Calculated properties

Q: What does PBE0@PBE give for a sheet of InS (two layers, turned 180°, S over S)?
A: The calculated band gap is 2.98 eV.